Computed values

When Ni2PdPtMn2 (P4/mmm) is calculated with PBEsol+DMFT, the calculated electronic band gap is 0.00 eV.